chlorine-on-oxygen substitutional defect in InGaZnO4 (amorphous, low density, 5.24 g/cm³), at an O site originally bonded to Zn at 1.99 Å, Zn at 2.00 Å, In at 2.05 Å, In at 2.16 Å by HSE06 (relaxed in HSE06) (remark: a learned potential made the glass; not checked against measurements; one site in one model; the ion has left its site, so it's more like an interstitial near a neutral vacancy; includes a lasting rearrangement of the glass) → E_c − ε(−1/+1) -0.65 eV